DFT results

## bare (100)-oriented TiN surface, one impact of a neutral 35 eV Ar atom, incident along the normal, aimed at a point 0.1 Å from the highest Ti atom, on a line that passes 0.10 Å from Ti 0.2 Å below the top and 0.10 Å from N 2.2 Å below the top, slab at 0 K
r2SCAN molecular dynamics results
remark: one trajectory, not a mean
total kinetic energy of the atoms remaining at the end of the 471 fs trajectory: 6.06 eV
final potential energy gain after 471 fs: 6.55 eV
total energy absorbed by the damping that represents the bulk at the final time of 471 fs: 18.36 eV

## clean monoclinic HfO₂(1̄11) surface, one impact of a neutral 25 eV Xe atom, 0 K slab, normal-incidence trajectory whose line lies 0.80 Å from O 1.2 Å under the top and 1.59 Å from Hf 1.2 Å under the top
r2SCAN molecular dynamics results
remark: one trajectory, not a mean
total kinetic energy of the atoms remaining at the end of the 422 fs trajectory: 6.04 eV
final potential energy gain after 422 fs: 8.10 eV
total energy absorbed by the damping that represents the bulk at the final time of 422 fs: 7.14 eV

## non-crystalline Al₂O₃ with F, in reconstructed form, one impact of a neutral 5 eV H atom, straight down the normal, aimed 1.32 Å off the F atom sitting 0.7 Å above the top and 1.45 Å off the Al atom sitting 0.5 Å below the top, slab at 0 K
r2SCAN molecular dynamics results
remark: one trajectory, not a mean; a learned potential made the glass
total kinetic energy of the atoms remaining at the end of the 101 fs trajectory: 0.52 eV
final potential energy gain after 101 fs: 0.43 eV
total energy absorbed by the damping that represents the bulk at the final time of 101 fs: 0.07 eV

## bare (101̄0)-oriented GaN surface, one impact of a neutral 15 eV Ar atom, incident along the normal, aimed at a point 0.1 Å from the middle of the widest gap between the top atoms, on a line that passes 1.64 Å from N at the top and 1.73 Å from Ga 0.3 Å below the top, slab at 0 K
r2SCAN molecular dynamics results
remark: one trajectory, not a mean
total kinetic energy of the atoms remaining at the end of the 191 fs trajectory: 6.11 eV
final potential energy gain after 191 fs: 4.34 eV
total energy absorbed by the damping that represents the bulk at the final time of 191 fs: 0.51 eV

## (0001) surface of β-Si₃N₄ bearing 6.0 NH₂ and 6.0 NH per nm², one impact of a neutral 25 eV Ar atom, incident along the normal, aimed at a point 0.1 Å from the highest Si atom, on a line that passes 0.52 Å from H 0.9 Å above the top and 0.98 Å from N at the top, slab at 0 K
r2SCAN molecular dynamics results
remark: one trajectory, not a mean
total kinetic energy of the atoms remaining at the end of the 226 fs trajectory: 5.29 eV
final potential energy gain after 226 fs: 7.85 eV
total energy absorbed by the damping that represents the bulk at the final time of 226 fs: 8.79 eV

## α-cristobalite SiO₂(101) with 4.9 single silanols per nm², after adding 2.5 HF per nm², one impact of a neutral 50 eV Ar atom, 0 K slab, normal-incidence trajectory whose line lies 1.30 Å from O 1.1 Å under the top and 0.26 Å from Si 2.1 Å under the top
r2SCAN molecular dynamics results
remark: one trajectory, not a mean
total kinetic energy of the atoms remaining at the end of the 473 fs trajectory: 5.55 eV
final potential energy gain after 473 fs: 12.27 eV
total energy absorbed by the damping that represents the bulk at the final time of 473 fs: 31.56 eV